First-principles data

r2SCAN+U+rVV10 predicts that Cs2Ni5Co2O6(AsO4)2(001) surface (#2) has a surface energy of 0.16 J/m².